Relaxed structures from a DFT study of interstitial Au in SiC (P63mc); 4H polytype, on the Si site with 4 C at 1.89 to 1.90 Å

They can include metastable forms, forms that only their symmetry keeps from distorting, and reference structures, such as a clean host or a free molecule. Many lattices were held, and may come from another functional. Learned potentials proposed many of the starting structures, and made any amorphous part.

A supercell with the defect (1 Au, 80 C and 80 Si atoms, charge +1), relaxed in r2SCAN:
161
Lattice="-6.1558 10.6622 0 7.6948 -2.6655 -10.0772 -12.3116 -5.3311 0" pbc="T T T"
Si -7.697 -2.643 -10.059
Si 6.152 -0.001 -10.071
Si -10.751 2.654 -10.053
Si -7.687 2.663 -10.075
Si 1.539 -2.666 -10.028
Si 4.624 -2.665 -10.011
Si 3.08 0.006 -10.012
C -6.157 -5.331 -8.19
C -3.084 -5.332 -8.191
C -7.698 -2.663 -8.188
C -4.622 -2.672 -8.196
C -1.546 -2.681 -8.206
C -9.243 0.004 -8.198
C -6.159 0.003 -8.191
C -3.072 -0.002 -8.175
C 0.018 -0.001 -8.209
C -10.766 2.663 -8.175
C -7.699 2.666 -8.191
C -4.614 2.675 -8.172
C -1.545 2.664 -8.166
C 1.54 2.667 -8.191
C -6.174 5.335 -8.205
C 0 5.335 -8.19
C -3.071 5.351 -8.208
C 1.512 -2.68 -8.138
C 4.652 -2.673 -8.132
C 3.086 0.035 -8.134
Si -4.618 -6.22 -7.553
Si -6.162 -3.554 -7.556
Si -3.082 -3.557 -7.562
Si -7.713 -0.891 -7.573
Si -4.628 -0.901 -7.577
Si -1.505 -0.913 -7.609
Si 1.551 -0.891 -7.552
Si -9.233 1.774 -7.553
Si -6.171 1.779 -7.573
Si -3.086 1.773 -7.586
Si 0.012 1.768 -7.579
Si -7.7 4.442 -7.562
Si 1.534 4.443 -7.563
Si -4.621 4.488 -7.607
Si -1.543 4.461 -7.577
Si -3.075 7.123 -7.551
Si -0.013 -3.56 -7.546
Si 4.621 -0.884 -7.539
Si 3.077 1.791 -7.533
Si 0.013 7.105 -7.529
C -6.163 -3.554 -5.663
C -3.081 -3.554 -5.664
C -10.786 -0.892 -5.667
C -7.724 -0.899 -5.712
C -4.623 -0.905 -5.683
C -1.469 -0.934 -5.737
C 1.557 -0.887 -5.66
C -9.239 1.773 -5.661
C -6.175 1.786 -5.68
C 0.012 1.765 -5.674
C -10.773 4.443 -5.659
C -7.699 4.444 -5.664
C -4.622 4.53 -5.735
C -1.545 4.464 -5.672
C -6.16 7.107 -5.654
C -3.066 7.127 -5.658
C -7.683 -6.211 -5.65
C -9.238 -3.548 -5.648
C -12.301 1.776 -5.64
C -3.093 1.771 -5.57
Si -3.015 -0.168 -5.169
Si -4.73 2.807 -5.168
Si -6.193 -0.017 -5.063
Si -1.464 2.711 -5.114
Si -9.219 -5.327 -5.033
Si -6.149 -5.326 -5.029
Si -10.763 -2.661 -5.039
Si -7.703 -2.661 -5.032
Si -4.628 -2.68 -5.036
Si -1.531 -2.691 -5.039
Si -12.304 0.011 -5.034
Si -9.242 -0.006 -5.04
Si 0.032 -0.016 -5.049
Si -13.837 2.681 -5.031
Si -10.767 2.667 -5.027
Si -7.715 2.667 -5.035
Si -9.237 5.331 -5.036
Si -6.175 5.353 -5.038
Si -3.078 5.371 -5.048
Si -4.614 8 -5.041
Si -3.268 1.668 -3.634
C -6.434 -0.158 -3.288
C -2.792 -0.072 -3.308
C -4.538 2.95 -3.306
C -10.806 -2.678 -3.152
C -4.622 -2.649 -3.152
C -9.302 -0.007 -3.154
C 0.099 -0.025 -3.158
C -1.632 2.614 -3.174
C -7.688 2.654 -3.151
C -3.052 5.432 -3.157
C -4.609 7.998 -3.153
C -9.21 -5.345 -3.146
C -7.734 -2.714 -3.148
C -12.348 -0.014 -3.146
C -13.828 2.695 -3.144
C -10.771 2.664 -3.141
C -12.294 5.343 -3.143
C -9.231 5.331 -3.147
C -6.158 5.334 -3.148
C -7.692 7.993 -3.148
Si -10.718 -4.453 -2.511
Si -7.688 -4.459 -2.515
Si -12.308 -1.773 -2.504
Si -9.25 -1.781 -2.525
Si -6.207 -1.792 -2.53
Si -3.079 -1.772 -2.52
Si -1.369 0.779 -2.452
Si -13.836 0.942 -2.509
Si -10.796 0.883 -2.516
Si -7.738 0.853 -2.533
Si -6.155 3.55 -2.52
Si -15.381 3.555 -2.516
Si -12.294 3.574 -2.513
Si -9.225 3.551 -2.516
Si -3.088 3.756 -2.453
Si -10.762 6.232 -2.517
Si -7.695 6.218 -2.517
Si -4.629 6.245 -2.516
Si -6.138 8.864 -2.516
Au -4.867 0.748 -2.316
C -10.764 -4.447 -0.62
C -12.325 -1.784 -0.631
C -9.247 -1.783 -0.636
C -6.17 -1.775 -0.625
C -13.85 0.899 -0.619
C -10.782 0.888 -0.62
C -7.703 0.875 -0.626
C -1.52 0.877 -0.609
C -6.136 3.549 -0.633
C -15.388 3.554 -0.623
C -12.304 3.562 -0.616
C -9.227 3.554 -0.62
C -3.079 3.575 -0.612
C -13.846 6.215 -0.617
C -10.765 6.228 -0.619
C -7.695 6.22 -0.617
C -4.617 6.225 -0.624
C -9.226 8.908 -0.633
C -6.152 8.886 -0.625
C -4.595 0.9 -0.281
Si -10.771 -2.671 -0.001
Si -7.702 -2.662 -0.012
Si -12.318 0.003 -0.002
Si -9.236 -0.009 -0.012
Si -16.928 2.67 -0.001
Si -13.847 2.675 0
Si -10.769 2.668 -0.005
Si -7.681 2.651 -0.022
Si -12.304 5.338 -0.003
Si -9.235 5.33 -0.002
Si -6.153 5.328 -0.003
Si -10.777 8.018 -0.021
Si -7.696 8.003 -0.004
